Simulation summary

According to PBEsol, monoclinic InGaAl2P3N (Pm) (remark: doubtful: it includes the strain energy of another functional's geometry) has an energy of mixing ΔE_mix (reference states: InGaAl2N4 and InGaAl2P4, both in space group Pm) of 122.0 meV per atom.